Within HSE06 at r²SCAN's lattice, Na on Ga's site in beta-Ga2O3 [C2/m] (charge -2, at a 6-fold site of Ga, Cs symmetry) is found to have a bond length Na-O (the shortest at the defect, 80-site cell, one k-point) of 2.114 Å.